Calculated properties

Compound, System, Method, Remark, Isotropic ¹¹B hyperfine coupling constant [MHz], ¹¹B anisotropic hyperfine constant b (A∥ = a + 2b) [MHz]
h-BN, "vacancy–C complex (VN–CB), at the measured lattice, charge -1, spin 1/2, about C1 symmetry, nucleus: B with 2 N at 1.44 to 1.54 Å and 1 C at 1.71 Å, 1.71 Å from the atom with the most spin", HSE06, this charge is never the stable one; in a test radical the isotropic part was over 25% off the all-electron value, -25.2, 2.07